[r²SCAN+rVV10] Al2BiSb (aluminum bismuth antimonide) in I-42d, #122: bulk modulus = 52 GPa